Calculated properties

α-cristobalite SiO2(101) with a single-silanol density of 4.9 nm⁻², band of the symmetric C-H stretch of CH2 bonded to C and Mo (one mode per cell) at the reacting site after the step O-MoCl4* + BEt3 → O-MoEtCl3* + BEt2Cl (earlier: MoCl5 binds at O-H and loses Cl as HCl), 1.6 nm² supercell by rev-vdW-DF2 (remark: such values missed their lab check in r2SCAN+rVV10; the product may have lower forms) => harmonic wavenumber 3000 cm-1
clean iridium (111) surface, ordered monolayer of the sulfonic acid C6H6O3S (R-SO3H → RSO3* + ½ H2, R = phenyl), coverage 3.93 molecules nm⁻², 2 per surface cell by rev-vdW-DF2 => mean number of bonds to the surface 3 per molecule, mean bond length from the molecule's O to the surface's Ir 2.26 Å
(111)-oriented polar orthorhombic Hf0.5Zr0.5O2 (space group Pca2_1) between short-circuited (0001)-oriented ruthenium electrodes, film of 6 cation layers, cation-ordered alloy, lattice-matched hcp Ru, sharp interfaces and one domain, cubic fluorite as the P = 0 reference, first metal plane of the top electrode made of Ta, P down, away from the top interface by LDA on r²SCAN+rVV10 geometries (remark: not checked against measurements; an electrode reconstructed) => out-of-plane electric field in the film (negative if it opposes the polarization) 4.7 MV/cm
CHCHCCHCHCHCCH(a) → CHCCHCHCHCCH(a) + CH(a) on the rhodium (100) surface by r²SCAN+rVV10//rev-vdW-DF2 (remark: not checked against measurements) => reaction energy (each species adsorbed separately) -0.63 eV